When MnAuZn6 (P4/mmm) (spins alternating (100) planes) is calculated with r2SCAN, the magnetic moment is 0.00 μB per atom.

When BaMnNiP2 (barium manganese nickel phosphide) (I-4m2) (applied [001]–[100] shear of +1.5%) is calculated with PBEsol, the density of states within about 0.2 eV of the Fermi level is 0.520 states/eV per atom, the energy relative to the unstrained cell is 0.693 meV/atom and the shear stress is 0.847 GPa.

We ran PBEsol+DMFT on the Mn-Ni-Co compound MnNi3Co2 (Amm2) and found that its largest lasting moment of a d shell in the paramagnet is 2.414 μB and its largest instantaneous moment of a d shell is 2.958 μB.

When the Mo-Ni compound Mo5Ni4 (I4/mmm) ([110] axis strained by +2%, remaining dimensions unchanged) is calculated with PBEsol, the density of states within about 0.2 eV of the Fermi level is 0.938 states/eV per atom, the energy relative to the unstrained cell is 5.161 meV/atom and the uniaxial stress, positive in tension is 6.424 GPa.

We ran HSEsol on URuB4 (uranium ruthenium boride) (Cmmm) ([001] axis strained uniaxially by +1%) and found that its computed band gap is 0.00 eV.

When SrCa2In2As4 (strontium calcium indium arsenide) (P-1) (P-1 ordering) is calculated with PET-OMAD-S (machine-learned potential), the formation energy is -0.80 eV per atom.

When SnPd2Te3Se3 (P3m1) is calculated with MACE-MPA-0 (machine-learned potential) (remark: doubtful: it includes the strain energy of another functional's geometry), the formation energy is -0.28 eV per atom.

We ran HISS on Mo2TaSnS8 (Amm2) and found that its computed band gap is 0.00 eV.

When the Zr-Ti-Ir-Cu compound ZrTiIr4Cu2 (P4/mmm) (under 4 GPa) is calculated with PBEsol, the density of states within about 0.4 eV of the Fermi level is 0.701 states/eV per atom.

We ran AM05+SOC on the Th-Bi compound ThBi (R-3m) and found that its density of states within about 0.2 eV of the Fermi level is 1.088 states/eV per atom and its mean Fermi velocity is 5.184 10⁵ m/s.

We ran HSE06 on RbKS5 (rubidium potassium sulfide) (Cm) and found that its computed smallest direct gap is 2.341 eV and its hole mass (harmonic mean over directions) is 1.646 m_e.

We ran WC on the Y-Au-Zn-Al compound Y3AuZn2Al3 (P-62m) and found that its computed band gap is 0.00 eV.

When La2GaAl2Sn (P-6m2) (P-6m2 order with 25% unlike pairs) is calculated with r2SCAN, the density of states within about 0.4 eV of the Fermi level is 0.419 states/eV per atom.

When the Sc-Ru-Rh compound Sc4RuRh (I422) (under 4 GPa) is calculated with PET-OMat-S (machine-learned potential), the bulk modulus is 104 GPa.

When the Sc-W-Co compound ScWCo (Imma) is calculated with r2SCAN, the density of states within about 0.2 eV of the Fermi level is 0.619 states/eV per atom.

When Cd4S2SeTe (P3m1) ([0001] axis strained uniaxially by -1%) is calculated with AM05, the volume is 28.1 Å³ per atom.

We ran PET-OMat-S (machine-learned potential) on Fe3B (I-42m) (-1.2% biaxial strain in the (100) plane) and found that its energy relative to the unstrained cell is 2.289 meV/atom and its mean in-plane stress, positive in tension is -3.270 GPa.

We ran PBEsol on ScVFe2C (scandium vanadium iron carbide) (P4/mmm) and found that its lowest optical phonon at the zone centre (negative if imaginary) is 81.28 cm⁻¹.

When the W-Ni compound W6Ni7 (R-3m) ((0001) biaxial strain, ε∥ = +1.5%, ε⊥ = 0) is calculated with WC, the computed band gap is 0.00 eV.

We ran vdW-DF-cx on the Mn-Ir compound Mn5Ir4 (I4/mmm) (under 6 GPa) (remark: not the ground state; doubtful: the run may have ended in a false, metastable or unconverged electronic or spin state) and found that its magnetic moment is 0.21 μB per atom.

We ran PBEsol on CsYbO2 (cesium ytterbium oxide) (R-3m) and found that its volume is 17.2 Å³ per atom.

We ran PBEsol on the Ni-Ag-Sn compound NiAgSn6 (P-3) and found that its formation energy is -0.02 eV per atom.

When the Ag-Co-Ni compound AgCoNi2 (Imm2) is calculated with PBEsol+DMFT, the computed band gap is 0.00 eV.

We ran MVS on the Co-Fe-Zn compound CoFe2Zn (P4mm) and found that its computed band gap is 0.00 eV.

We ran SOGGA on Ca3In2As4 (calcium indium arsenide) (C2/m) and found that its volume is 24.4 Å³ per atom.

When C14H14NiO16 (P-1) is calculated with HSE06, the computed band gap is 3.54 eV.

We ran evGW@r²SCAN on Si (C2/m) and found that its computed smallest direct gap is 1.225 eV. When Si (phase not stated) is measured, the smallest direct gap is 3.4 eV (4.2 K, at Γ point).

When HfSn2SiO8 (Pmm2) is calculated with PBEsol, the formation energy is -2.38 eV per atom.

When CuAlBr4 (copper aluminum bromide) (I-4) is calculated with AM05, the lowest optical phonon at the zone centre (negative if imaginary) is 41.72 cm⁻¹.

When the Co-Rh-Ni compound CoRh6Ni (I4/mmm) (in the CoRh6Pt lattice) is calculated with HISS, the computed band gap is 0.00 eV.

When VPd3 (Pm-3m) (spins up-up-down-down) is calculated with N12, the magnetic moment is 0.00 μB per atom.

We ran MS-PBEl on the Fe-Co-Pd compound FeCoPd6 (P4/mmm) and found that its magnetic moment is 0.93 μB per atom.